First-principles data

Calculations on hexagonal Y6NiGe2 [P-62m] (biaxially strained by +2% in the (10-10) plane) with DFT-r2SCAN yield a density of states within about 0.2 eV of the Fermi level of 1.250 states/eV per atom, an energy relative to the unstrained cell of 3.919 meV/atom and a mean in-plane stress, positive in tension of 1.377 GPa.